Simulation summary

DFT-HSE06 run on monoclinic HfO₂ (P2₁/c), (Mg_{Hf} + Liᵢ) complex, charge 0, spin 1/2, about C1 symmetry, nucleus: Mg with 6 O at 2.01 to 2.27 Å and 1 Li at 2.35 Å, part of the defect, 2.26 Å from the atom with the most spin (remark: this charge is never the stable one; the isotropic part lacks core polarization) finished: magnesium-25 hyperfine interaction along the principal axis of weakest coupling = 1.14 MHz, intermediate-magnitude principal value of the ²⁵Mg hyperfine tensor = 1.80 MHz, ²⁵Mg HFC principal component Aii (largest in magnitude) = 1.83 MHz
DFT-HSE06 run on MgO, point defect Ag_{Mg}, charge +1, spin 1, about Oh symmetry, nucleus: Mg with 6 O at 2.06 to 2.11 Å, 4.25 Å from the atom with the most spin, mean of 6 alike (remark: the isotropic part lacks core polarization) finished: magnesium-25 hyperfine interaction along the principal axis of weakest coupling = -0.56 MHz, intermediate-magnitude principal value of the ²⁵Mg hyperfine tensor = -0.56 MHz, ²⁵Mg HFC principal component Aii (largest in magnitude) = -1.39 MHz